DFT results

Crystal & Space group & System & Theory & Result \\
\hline
HfZrPt2AlBi & I-4, No. 82 & ε_[001] = +2%, uniaxial & revPBE0 & calculated smallest direct gap 1.835 eV \\
MoTi4N5 & I4/mmm & - & SCAN & DOS near E$_{F}$ (about ±0.2 eV) 0.423 states/eV per atom \\
zirconium palladium nickel germanide ZrPd$_{2}$NiGe$_{2}$ & P-4m2, No. 115 & - & SevenNet-l3i5 (machine-learned potential) & elastic stiffness constant C$_{11}$ 162.9 GPa; elastic stiffness constant C$_{12}$ 139.9 GPa; elastic stiffness constant C$_{13}$ 108.6 GPa; elastic stiffness constant C$_{33}$ 265.9 GPa; elastic stiffness constant C$_{44}$ -58.11 GPa \\
TaGa$_{2}$SbO$_{8}$ & Cmmm, No. 65 & at 6 GPa & DFT (PBEsol) & mean atomic volume 10.6 A^3/atom \\
iron vanadium oxide Fe$_{2}$V$_{2}$O$_{7}$ & C2/c, No. 15 & - & r2SCAN meta-GGA & density ρ 3.739 g/cm^3; average nearest-neighbor distance 1.759 angstrom; lattice parameter a 7.348 angstrom; unit cell dimension b 8.147 angstrom; length of lattice vector c 10.25 angstrom; β (conventional cell) 109.5 degrees \\
CoAg & P4/nmm & - & DFT (PBEsol) & incompressibility 149 GPa \\
Pd6Se & R-3m & +2% uniaxial strain along [1-100] & DFT (PBEsol) & mean atomic volume 14.9 A^3/atom \\
calcium rhodium sulfide CaRh$_{2}$S$_{6}$ & P-31m, No. 162 & - & HSE06 hybrid DFT & E$_{form}$ -0.60 eV/atom \\
FePd$_{4}$Ni$_{4}$ intermetallic & C2/m, No. 12 & (100) biaxial strain, ε = -2% & EAM (force field) & energy relative to the unstrained structure 8.018 meV atom⁻¹; half-trace of the in-plane stress tensor (compression negative) -4.993 GPa \\
Ge$_{4}$Si$_{7}$C & P3m1, No. 156 & (0001) biaxial strain, ε = -0.75% & DFT-LDA & mean atomic volume 18.6 A^3/atom \\
Ba$_{2}$Sr$_{2}$Zn intermetallic & I4/mmm, No. 139 & +1.5% [100] uniaxial strain & AM05 & mean atomic volume 40.6 A^3/atom \\
TiNb$_{5}$Ir$_{2}$ intermetallic & P-4m2, No. 115 & - & N12 & DOS near E$_{F}$ (about ±0.2 eV) 0.660 states/eV per atom \\